{"compound": "BaSrMn2F12", "space_group": "R-3m", "method": "SOGGA11", "remark": "doubtful: it includes the strain energy of another functional's geometry", "enthalpy of mixing ΔH_mix from the R-3m end members SrMnF6 and BaMnF6 [meV/atom]": -2.112}